With r2SCAN-L, we obtain for monoclinic BrClS₂Sn₃ (Cm) (remark: doubtful: it includes the strain energy of another functional's geometry) an E_f of -0.68 eV atom⁻¹. With PBEsol, we obtain for BaHN (I4mm) an elastic tensor component C13 of 28.07 GPa, an elastic tensor component C33 of 102.1 GPa, an elastic tensor component C44 of 8.31 GPa, a Voigt-Reuss-Hill Poisson ratio ν_VRH of 0.332, a polycrystalline longitudinal sound velocity of 3.941 km s⁻¹ and a transverse sound velocity v_t of the polycrystalline aggregate of 1.974 km s⁻¹. With r²SCAN, we obtain for rhombohedral Cd₂Ti₃ (R-3m) an E_f of 0.06 eV atom⁻¹. With r²SCAN, we obtain for orthorhombic AlAu₄Cu (Cmmm) a λ of 0.466 and an electron mean free path at 300 K of 10.94 nm. Calculations on LaBi4AgS8 (R3m) (on the lattice of LaIn4AgS8) with LC-ωPBE yield a calculated lowest direct bandgap of 6.124 eV. With PBEsol, we obtain for trigonal ordered CuGa₀.₅Al₀.₅O₂ (P-3m1) (remark: without LO-TO splitting) a top zone-centre optical mode of 775 cm^-1. Calculations on monoclinic Pt₂Si₂Zn (C2/m) with PBEsol yield an atomic volume of 15.9 Å^3/atom. Calculations on tetragonal Bi₂ILaO₄ (P4/mmm) with r2SCANh yield a calculated lowest direct bandgap of 2.519 eV. Calculations on orthorhombic Au₅Cr (Cmmm) (-2.25% biaxial strain parallel to (001)) with PBEsol yield an atomic volume of 16.4 Å^3/atom. Calculations on Mg3Pt4Zn (I4/mmm) with r2SCAN+D3(BJ)-ATM yield an electronic DOS in a window of about ±0.2 eV centered on the Fermi energy of 0.213 states/eV per atom. With r²SCAN, we obtain for trigonal N₂Sc₃ (P-3m1) (+1.5% biaxial strain parallel to (0001), zero out-of-plane strain) a ⟨d_NN⟩ of 2.216 Å, a shortest Sc nearest-neighbour distance of 2.193 Å and a largest Sc–ligand distance in the first coordination shell of 2.311 Å. With r²SCAN, we obtain for cubic La₂SiZn (Fm-3m) (constrained to the La₂AgSi lattice) a room-temperature resistivity of 47.4 micro-ohm cm. Calculations on LuSc3N2O3 (Cm) with PBEsol yield a G_Hill of 79.12 GPa, a modulus of elasticity (Hill average) of 201.5 GPa, a highest zone-center phonon frequency of the computed cell of 750.5 cm^-1, an energy of mixing ΔE_mix (reference states: Lu₄N₂O₃ and Sc₄N₂O₃, both in space group C2/m) of 9.884 meV per atom, a Voigt-Reuss-Hill Poisson ratio ν_VRH of 0.273 and a polycrystalline longitudinal sound velocity of 6.705 km s⁻¹. Calculations on monoclinic HfK₂Li₂Se₄ (C2/m) with SOGGA yield a calculated E_gap of 0.90 eV. With MACE-MPA-0 (machine-learned potential), we obtain for cubic AgCCo₃ (Pm-3m) an atomic volume of 11.0 Å^3/atom. With PBEsol, we obtain for rhombohedral MgSe (R3m) (uniaxial [1-100] strain of +3%) a total (electronic + ionic) dielectric constant of 7.4. With HSE06, we obtain for tetragonal Ag₂EuZn₂ (I4/mmm) (constrained to the CaAg₂Zn₂ lattice) an electronic DOS in a window of about ±0.2 eV centered on the Fermi energy of 0.405 states/eV per atom, a spin polarization around the Fermi energy of 12.91 % and a max. atomic spin moment m_s of 7.055 μ_B. Calculations on chalcopyrite AgInS₂ (I-42d) (-4.5% biaxial strain parallel to (001)) with HSE06 yield a calculated E_gap of 1.46 eV. In experiments on unstrained AgInS2 (tetragonal chalcopyrite, I-42d), the band gap is 1.87 eV. Calculations on tetragonal AuHfNb₂ (P4/mmm) with WC+SOC yield an electronic DOS in a window of about ±0.2 eV centered on the Fermi energy of 0.854 states/eV per atom. With PBEsol, we obtain for Sc2SnSe2S2 (Cm) a transverse sound velocity v_t of the polycrystalline aggregate of 2.471 km s⁻¹ and a Debye characteristic temperature from elastic data of 284.0 K. With HSE06, we obtain for tetragonal Ni₂RuW (P4/mmm) an electronic DOS in a window of about ±0.2 eV centered on the Fermi energy of 0.527 states/eV per atom, a G_Hill of 135.2 GPa, a modulus of elasticity (Hill average) of 351.7 GPa, an energy difference ΔE with respect to the I-4m2 phase of 19.54 meV per atom, a Voigt-Reuss-Hill Poisson ratio ν_VRH of 0.301 and a polycrystalline longitudinal sound velocity of 5.924 km s⁻¹. With PBEsol, we obtain for Cs2CoS2F (P-3m1) (+1.5% uniaxial strain along [0001]) a strain energy per atom of 1.315 meV per atom and a uniaxial stress (tension positive) of 1.335 GPa. Calculations on TiMo5Sb2 (P-4m2) with r²SCAN yield a room-temperature resistivity of 20.9 micro-ohm cm. Calculations on Mn5Si (Cmmm) with PBEsol yield an electronic DOS in a window of about ±0.2 eV centered on the Fermi energy of 1.207 states/eV per atom, a spin polarization around the Fermi energy of 41.73 %, a G_Hill of 91.96 GPa, a modulus of elasticity (Hill average) of 247.0 GPa, a max. atomic spin moment m_s of 2.175 μ_B and a Voigt-Reuss-Hill Poisson ratio ν_VRH of 0.343. Calculations on Ca2HfZrSbP3 (Pm) (at 2 GPa) with r²SCAN (remark: without LO-TO splitting) yield a top zone-centre optical mode of 325 cm^-1. With r²SCAN, we obtain for rhombohedral Ge₃Mg₂S₃Se₂ (R-3m) an atomic volume of 20.2 Å^3/atom. Calculations on monoclinic AlBrCuGaS₃ (Cm) (applied [001]–[010] shear of +3%) with r2SCAN+D3(BJ) yield a one-third of the trace of the high-frequency dielectric tensor of 5.376 and a long-wavelength index of refraction (isotropic average) of 2.319. Calculations on trigonal Co₃Ni₂Ru (P3m1) with PBEsol yield a magnetization M of 0.94 μB/atom. With r²SCAN, we obtain for tetragonal AgCaSi₂Zn (I-4m2) (+3% biaxial strain parallel to (001)) (remark: without LO-TO splitting) a top zone-centre optical mode of 456 cm^-1. With HSE06, we obtain for cubic O₈Sr₆Zr (Fm-3m) a calculated E_gap of 5.30 eV. Calculations on rhombohedral AuO₂Y (R-3m) with SCAN+rVV10 yield an atomic volume of 16.3 Å^3/atom. With PET-OMat-S (machine-learned potential), we obtain for rhombohedral AlIn₆N₇ (R3m) an incompressibility of 126 GPa.